First-principles data

Crystal	Space group	System	Functional	Remark	Result	experiment
(112)-oriented Hg<sub>3</sub>AgPd<sub>4</sub> surface	P4/mmm, No. 123	-	RPBE	on (112), next to Pd	dissociative adsorption barrier of gas-phase H<sub>2</sub> (RPBE) 0.28 eV; H<sub>2</sub> dissociation TS energy (RPBE) 0.28 eV	-
HfB<sub>2</sub>O<sub>5</sub>	P3<sub>1</sub>21, No. 152	-	hybrid DFT (HSE06)	-	theoretical lowest direct bandgap 5.70 eV	-
cubic BaSnO3	Pm-3m	-	DFT (r2SCAN)	-	D<sub>calc</sub> 7.15 g/cm3; energy above the convex hull of competing phases -35 meV/atom; cohesive energy 5.20 eV atom⁻¹	density = 7.24 g/cm³
BiRh<sub>4</sub>TiSc<sub>3</sub>Te<sub>3</sub>	P-43m, No. 215	interstitial hydrogen	the study of a defect (r²SCAN+rVV10, against HSE06's band edges)	-	defect formation energy E<sub>f</sub> (E<sub>F</sub> at midgap, most favorable chemical potentials) 1.80 eV	-